First-principles data

With r²SCAN, we obtain for MnPd4Te [C2/m] a states at the Fermi level of 0.37 per eV per atom.
Calculations on hexagonal Cr3W4 [P6/mmm] with r²SCAN yield a states at the Fermi level of 1.08 per eV per atom.
With r²SCAN, we obtain for rhombohedral In4LaCa3 [R-3m] a states at the Fermi level of 0.54 per eV per atom.
Calculations on tetragonal RuTaLa [P4/nmm] with r²SCAN yield a states at the Fermi level of 1.14 per eV per atom.
Calculations on Hf4Mn3Ru [P4/mmm] with r²SCAN yield a states at the Fermi level of 0.61 per eV per atom.
Calculations on orthorhombic Sn4Cu4Ca3 [Immm] with r²SCAN yield a states at the Fermi level of 0.46 per eV per atom.
Calculations on orthorhombic CuPd2Ca2 [Fdd2] with r²SCAN yield a states at the Fermi level of 0.36 per eV per atom.
With r²SCAN, we obtain for cubic CoMnCrGe [F-43m] a states at the Fermi level of 0.37 per eV per atom.
With r²SCAN, we obtain for trigonal Al2Ni3Ti [P-3m1] a states at the Fermi level of 0.55 per eV per atom.
With r²SCAN, we obtain for tetragonal Mo6WV [P4/mmm] a states at the Fermi level of 0.46 per eV per atom.
With r²SCAN, we obtain for UPtAl [P-62m] a states at the Fermi level of 0.57 per eV per atom.
Calculations on α-ThSi2-type lanthanum digermanide [I4_1/amd] with r²SCAN yield a states at the Fermi level of 0.39 per eV per atom.
With r²SCAN, we obtain for tetragonal Al8NiHf2 [P4/mmm] a states at the Fermi level of 0.37 per eV per atom.
With r²SCAN, we obtain for hexagonal PtMgCe [P-62m] a states at the Fermi level of 1.15 per eV per atom.
Calculations on orthorhombic BiGaLa4N [Cmcm] with r2SCAN+rVV10 yield a states at the Fermi level of 0.70 per eV per atom.
With r²SCAN, we obtain for SrAu4Ga2Al [R-3m] a states at the Fermi level of 0.28 per eV per atom.
Calculations on tetragonal Mn5B2As [I4/mcm] with r²SCAN yield a states at the Fermi level of 0.61 per eV per atom.
With r²SCAN, we obtain for tetragonal Rh3Hf2Mg [P4/mmm] a states at the Fermi level of 0.47 per eV per atom.
Calculations on cubic CuIrCoTa [F-43m] with r²SCAN yield a states at the Fermi level of 0.41 per eV per atom.
Calculations on monoclinic CuAcLaS4 [P2_1/m] with r²SCAN yield a states at the Fermi level of 0.093 per eV per atom.
Calculations on tetragonal Co2BaSi2 [I4/mmm] with r²SCAN yield a states at the Fermi level of 0.29 per eV per atom.
Calculations on tetragonal Al3AuPd4La2 [P-4m2] with r²SCAN yield a states at the Fermi level of 0.54 per eV per atom.
Calculations on orthorhombic Al5Rh3 [Cmmm] with r²SCAN yield a states at the Fermi level of 0.35 per eV per atom.
Calculations on hexagonal AlGaZn4Pt2 [P-6m2] with r²SCAN yield a states at the Fermi level of 0.21 per eV per atom.